| Formula | Symmetry | Method | Remark | ρ_calc [g/cm^3] | expt. |
|---|---|---|---|---|---|
| SrCaMg2F8 | I-4, #82 | r²SCAN | elastically unstable | 3.42 | - |
| C16H20Fe4MoN4O20 | I-42m, #121 | r2SCAN+rVV10 | - | 2.32 | - |
| C8H20I4N2Pb | P2_1/c, #14 | r2SCAN+rVV10 | - | 3.04 | - |
| HfNiPtAl | F-43m, #216 | r²SCAN | - | 12.5 | - |
| FeNb2O6 | P4_2/mnm, #136 | r2SCAN+U | - | 5.36 | - |
| Mo6RuGa | Pm-3 | r²SCAN | - | 10.2 | - |
| VMoO5 | P-1, #2 | r2SCAN+U | - | 3.37 | - |
| Ba2SrRuO6 | I4/m | r²SCAN | - | 5.99 | - |
| body-centered cubic Mg | - | r²SCAN | - | 1.79 | Mg (phase not stated): density 1.74 g/cm³ (hexagonal) |
| FrNpTe2 | P6_3/mmc, #194 | r2SCAN+rVV10 | - | 7.09 | - |
| Ti6GaSn2 | P-62m, #189 | r²SCAN | - | 6.02 | - |
| PbVF5 | I4/m, #87 | r2SCAN+U | - | 5.87 | - |